When Ga2AlPAs2 (Imm2) (+2.4% uniaxial strain along [001]) is calculated with GGA-PBE, the elastic strain energy is 3.186 meV per atom and the longitudinal stress in uniaxial tension (+) or compression (−) is 1.961 GPa.

We ran PET-OMat-S (machine-learned potential) on Zn₄InGaO₇ (#194) (ε_biax = +1.2% in the (0001) plane) and found that its elastic strain energy is 2.579 meV per atom and its mean in-plane stress (negative in compression) is 2.741 GPa.

When L12 TiPt₃ (ε_biax = +1.2% in the (001) plane) is calculated with MEAM (force field), the elastic strain energy is 3.420 meV per atom and the mean in-plane stress (negative in compression) is 2.885 GPa.

When tetragonal ZrO₂ (ε_biax = +1.2% in the (001) plane) is calculated with GGA-PBEsol, the elastic strain energy is 5.196 meV per atom and the mean in-plane stress (negative in compression) is 6.556 GPa.

When LiBeAs (#129) (uniaxially strained by +2% along [100], zero transverse strain) is calculated with PET-OMat-S (machine-learned potential), the elastic strain energy is 2.681 meV per atom and the longitudinal stress in uniaxial tension (+) or compression (−) is 2.806 GPa.

We ran PBE+D3(BJ) on NaH₄N₃C₃O₄ (#2) (under uniaxial strain of -2% in the [001] direction) and found that its elastic strain energy is 1.068 meV per atom and its longitudinal stress in uniaxial tension (+) or compression (−) is -1.656 GPa.

We ran PBE+D4 on ordered InP₀.₈As₀.₂ (#44) (under uniaxial strain of -1.5% in the [010] direction) and found that its elastic strain energy is 1.611 meV per atom and its longitudinal stress in uniaxial tension (+) or compression (−) is -1.273 GPa.

We ran PBE+D3(BJ) on ZnSnO₃ (#161) (ε_biax = +1% in the (0001) plane) and found that its elastic strain energy is 2.322 meV per atom and its mean in-plane stress (negative in compression) is 3.137 GPa.